First-principles data

BLYP gives Zn2ZrTiSn2O10 (Cm) (remark: doubtful: it includes the strain energy of another functional's geometry) a ΔE_mix vs. Cm Zn2ZrTi3O10 and Cm Zn2ZrSn3O10 of 18.48 meV per atom.